First-principles data

r2SCAN+rVV10//rev-vdW-DF2 predicts that the reaction Rh(acac)(cod)* → Rh(cyclo[CH2CH2CHCHCH2CHCHCH])(acac)* + H* on Rh(111) precovered with 5.7 NH per nm² (1.57 nm² cell, acac: acetylacetonate, cod: 1,5-cyclooctadiene) (remark: the same calculation in rev-vdW-DF2 missed its lab check on clean surfaces' barriers; the slab's lower magnetic state isn't used; it binds differently on the clean surface) has a coverage-induced shift of the transition-state energy from its clean-surface value, both relative to the gas phase of 2.21 eV.
r2SCAN+rVV10//rev-vdW-DF2 predicts that the reaction Ru(EtCp)2* → Ru(EtCp)* + (EtCp)* on Ru(0001) precovered with 1.3 (EtCp) per nm² (1.59 nm² cell) (remark: the same calculation in rev-vdW-DF2 missed its lab check on clean surfaces' barriers; the clean surface's value is doubtful; DFT didn't follow the whole path) has a coverage-induced shift of the transition-state energy from its clean-surface value, both relative to the gas phase of 0.24 eV.